Computed values

* AlBNP in P3m1: PET-MAD-S 1.6 (machine-learned potential) mean atomic volume 11.5 Å^3/atom